crystal & symmetry & case & functional & remark & result \\
\hline
PbSi₇C₂ & Cm & - & PET-OMat-S (machine-learned potential) & - & atomic volume 18 Å³ per atom \\
NbCo₆Ag₅ & Cmmm & - & WC & - & total magnetic moment per atom 0.6 μ_B/atom \\
TaNb₂Mo₃ & I4/mmm & I4/mmm order with 56% unlike pairs & DFT (PBEsol) & - & atomic volume 16 Å³ per atom \\
Co2AgCu2In & P3m1 & - & PET-OMat-S (machine-learned potential) & - & E_f 0.3 eV per atom \\
K3CuS2 & I41/amd & - & DFT (r2SCAN) & - & effective mass of electrons 0.44 mₑ \\
TlCu3Se2 & C2/m & - & TASK & - & theoretical E_g 0.8 eV \\
EuHCl & P4/nmm & -1% uniaxial strain along [110] & PBE0 & - & largest local magnetic moment (spin contribution) 6.812 Bohr magnetons \\
MnCu₃Te₂Se₂ & Cmm2 & - & vdW-DF-cx & doubtful: it includes the strain energy of another functional's geometry & E_f -0.1 eV per atom \\
Ni2Cu3 & Immm & - & DFT (PBEsol) & - & lowest optical-branch frequency at the BZ center (negative for an imaginary mode) 111.2 1/cm \\
RuCo₃Ni₃ & R3m & - & r2SCAN+rVV10 & - & spin polarisation near the Fermi level -54.68 %; largest local magnetic moment (spin contribution) 2.000 Bohr magnetons \\
V₂Nb₇ & C2/m & at 2 GPa & r2SCAN+SOC & - & atomic volume 17 Å³ per atom \\
Sc₂GaAlN₄ & I-4 & - & DSH & - & theoretical lowest direct bandgap 4.841 eV \\
PdPt₂Al & P4/mmm & - & DFT (r2SCAN) & - & atomic volume 15 Å³ per atom \\
Pr₂ZrO₂ & I4/mmm & - & MACE-MPA-0 (machine-learned potential) & - & bulk modulus B_0 64 GPa \\
BaSrMg2Si2 & P4mm & -2.4% uniaxial strain along [100] & DFT (PBEsol) & - & atomic volume 26 Å³ per atom \\
ReO3-type ScF₃ & - & -3% uniaxial strain along [110] & GW (G0W0@LDA) & - & theoretical lowest direct bandgap 11.60 eV \\
SrCa4Ag5 & P4/mmm & -1% biaxial strain in the (001) plane & DFT (r2SCAN) & - & cell parameter a 3.714 angstrom; unit-cell parameter c 18.58 angstrom; calculated density 5.102 g/cm³; avg. NN distance r_NN 3.192 angstrom; shortest Sr–neighbor distance in the first coordination shell 3.366 angstrom; longest Sr bond length in the first coordination shell 3.850 angstrom \\
SrAu3Ga & I4mm & - & DFT (r2SCAN) & doubtful: it relaxed to a cell whose proportions differ from the given one's by over 8% & E_f -0.6 eV per atom \\
Zr₅SSe₄Te₅ & P3m1 & - & hybrid DFT (HSE06) & doubtful: it includes the strain energy of another functional's geometry & E_f -1.3 eV per atom \\
Pu3Pb & P4mm & - & rMS-RPBEl & doubtful: it includes the strain energy of another functional's geometry & E_f -0.3 eV per atom \\
Sr₂SnI₆ & R-3m & - & DFT (LDA) & - & theoretical lowest direct bandgap 1.965 eV \\
W4IrPt3 & Fmm2 & - & DFT (PBEsol) & - & atomic volume 15 Å³ per atom \\
Mg₂Co₂Ga & Immm & on the lattice of Mg2Pd2Ga & DFT (PBEsol) & - & theoretical E_g 0.0 eV \\
CClP & I4mm & - & MACE-MPA-0+D3(BJ) (machine-learned potential) & - & E_f 0.8 eV per atom \\